InGaZnO4 quenched into the amorphous state at 270 K ps⁻¹, O atom (bonded to 3 In at 2.06 to 2.13 Å), sample 2, generated by quenching, no defect introduced / DFT (r2SCAN) (remark: such values missed their lab check; a learned potential made the glass) / ¹⁷O quadrupole coupling C_Q (eQV_zz/h) 3.54 MHz / EFG asymmetry parameter η 0.47